Calculated properties

Within DFT (r2SCAN), a Zn atom (bonded to 5 O; 2.21 Å from the defect) at an O vacancy (charge +2; the missing O was bonded to 2 In and 2 Zn; nearest metals Zn at 2.2 Å, In at 2.5 Å, Zn at 2.6 Å, In at 2.7 Å and Zn at 3.6 Å) in amorphous In-Ga-Zn oxide (In:Ga:Zn = 3:1:1) (remark: not checked against measurements; a learned potential made the glass; without the cell's charged background, about 0.2 eV higher per unit of positive charge; with the core hole its sign may differ) is found to have an initial-state Zn 1s core-level shift (CLS) from the mean Zn binding energy in the defect-free film of 0.58 eV and an initial-state contribution to the Zn 1s binding energy shift, referenced to the same atom with no defect present of 0.64 eV.
7.8 HBr nm⁻² on initially bare Si(111) with the (2×2) adatom–rest-atom reconstruction (1.53 nm² cell) was studied in rev-vdW-DF2//r2SCAN+rVV10 (remark: a rebuilt layer, which a real surface needn't reach; r2SCAN+rVV10 missed its lab check on level shifts), where its shift of the vacuum level from the unmodified surface, relative to the potential deep in the slab equals 0.56 eV.
An unsupported (110) film with a thickness of 1.3 nm, made of Al₃Sc (Pm3̄m, no. 221) (9 atomic layers, both faces Al-terminated, with 4.2 O atoms/nm² adsorbed in an ordered layer on the top face, 300 K, current along [001], by projection on atomic spheres) was studied in DFT (r2SCAN), where its fraction of the ballistic conductance carried by the adsorbed O atoms equals 2.9 %, its layer-resolved ballistic conductance fraction (layer 1 from the top, Al plane) equals 5.2 %, its G_layer/G_total (ballistic, layer 2 from the top, Al/Sc) equals 16.1 %, its layer-resolved ballistic conductance fraction (layer 3 from the top, Al plane) equals 4.6 %, its G_layer/G_total (ballistic, layer 4 from the top, Al/Sc) equals 17.5 % and its layer-resolved ballistic conductance fraction (layer 5 from the top, Al plane) equals 4.9 %.
An O atom (bonded to 2 Ga and 1 Zn; 3.96 Å from the defect) at an O vacancy with one H 2.5 Å away (charge +1; as H on metal; the missing O was bonded to 3 Ga; the metals nearest to the vacant site are Ga at 1.8 Å, Ga at 2.2 Å, Ga at 2.3 Å, Zn at 2.8 Å and Ga at 3.1 Å) in a-InGaZnO (In:Ga:Zn = 1:4:1) was studied in DFT (r2SCAN) (remark: such values missed their lab check; a learned potential made the glass), where its C_Q(¹⁷O) equals -4.92 MHz and its electric-field-gradient (EFG) asymmetry η equals 0.45.
AlN (P63mc) with Pb on 2.78% of the Al sites (1.3×10²¹ cm⁻³) (periodic array of neutral dopants, at the undoped r2SCAN lattice, no spin-orbit coupling) was studied in DFT (r2SCAN) (remark: not checked against measurements), where its calculated mean energy of the minority-spin Pb s level in the gap (above the valence band edge) equals 3.46 eV, its calculated bottom of the minority-spin Pb s level in the gap (above the valence band edge) equals 3.27 eV, its calculated top of the minority-spin Pb s level in the gap (above the valence band edge) equals 3.56 eV, its filling of the minority-spin Pb s level in the gap equals 0.0 % and its share on Pb of the minority-spin Pb s level in the gap equals 34 %.
aqueous-phase scission of the germanium–oxygen bond in Ge(OH)₃-OGe(OH)₃ (a molecular model for GeO₂) by the F⁻ ion (1 further explicit water, etchant at 1 mol/L, associative path) was studied in LC-ωPBE-D3(BJ)/SMD//B3LYP-D4 (remark: this method missed its lab check; the change with temperature is unreliable; with so few waters the barrier may be far off), where its log10 of the per-bond transition state theory rate in s⁻¹ at 80 °C in 1 M etchant equals 3.8.
Within optB88-vdW//rev-vdW-DF2, CH₃OH adsorbed on the Mo(110) surface precovered with 5.3 × 10^14 Cl atoms/cm² (1.12 nm² cell) (remark: the same calculation in rev-vdW-DF2 missed its lab check on clean surfaces) is found to have a ΔE_ads (negative for stable adsorption) of -0.75 eV and a change in adsorbate binding energy from the clean surface (positive = weakened, negative = strengthened) of 0.12 eV.
the gas-phase conversion of IrCl₃ to Ir(SiHCl₂)Cl₂ via silylation by SiH₂Cl₂ with release of HCl was studied in transition-state theory with Eckart tunneling on PBE0-D3(BJ)//ωB97X-D3(BJ) (remark: not checked against measurements; overstated, as the saddle lies below the reactants; strong spin-orbit coupling is left out), where its log10 of the high-pressure-limit rate constant (cm³ molecule⁻¹ s⁻¹) at 100 °C equals -9.6, its log10 of the high-pressure-limit rate constant (cm³ molecule⁻¹ s⁻¹) at 200 °C equals -9.5, its log10 of the high-pressure-limit rate constant (cm³ molecule⁻¹ s⁻¹) at 300 °C equals -9.6 and its log10 of the high-pressure-limit rate constant (cm³ molecule⁻¹ s⁻¹) at 400 °C equals -9.8.